DFT results

a single Mn adatom on Al(111) under 1.5% of biaxial compression by r²SCAN+rVV10 -> distance to the closest Al atom at the energetically most favorable site 2.62 angstrom, height above the topmost atom of the clean surface at the most stable adsorption site 1.98 angstrom, abs(μ_spin) on the adatom (Hirshfeld, lowest site) 4.73 Bohr magnetons, relative energy of the hcp site with respect to the fcc site -0.030 eV